Calculated properties

Task: estimate the DD-PBE0 on HSE06 geometries result for a Ge-for-In substitution adjacent to an interstitial F atom (Ge<sub>In</sub>–F<sub>i</sub>) in cubic indium oxide (charge +1, spin 1/2, on the In site with 6 O at a mean 2.18 Å, about C1 symmetry, nucleus: In with 6 O at 2.12 to 2.28 Å, 3.55 Å from the atom with the most spin) (remark: a lower, rearranged state exists; the isotropic part lacks core polarization).
Answer: isotropic part of the ¹¹⁵In hyperfine interaction -14.3 MHz and b(¹¹⁵In) (A∥ = a + 2b) -0.58 MHz

Task: estimate the r2SCAN on HSE06 geometries result for a Sn-for-Ga substitution adjacent to an O interstitial (Sn<sub>Ga</sub>–O<sub>i</sub>) in IGZO (InGaZnO<sub>4</sub>) (P2/m, #10) (Ga and Zn ordered in rows, charge 0, spin 1/2, about C1 symmetry, nucleus: In with 6 O at 2.14 to 2.22 Å, 4.04 Å from the atom with the most spin) (remark: this charge is never the stable one; the isotropic part lacks core polarization).
Answer: isotropic part of the ¹¹⁵In hyperfine interaction -20.9 MHz and b(¹¹⁵In) (A∥ = a + 2b) 1.77 MHz